| Crystal | Symmetry | Functional | DOS near EF (about ±0.2 eV) [states/eV per atom] | avg. Fermi velocity vF [10⁵ m/s] |
|---|---|---|---|---|
| Zr2InN | R3m | vdW-DF2 | 0.497 | 3.499 |